- bare (100)-oriented silicon surface with asymmetric dimers in a primitive (2×2) pattern, B atom (in C2H6B; bonded to 2 C, and to Si of the surface) of reacted BMe3 (split into C2H6B (on Si) and CH3 (on Si)), areal coverage of 0.85 per square nanometer: r2SCAN+rVV10 (remark: other products may be lower) bond length B-C 1.56 Å, bond length B-Si (to the surface) 2.03 Å, height above the adsorbate-free surface's top heavy atom 1.7 Å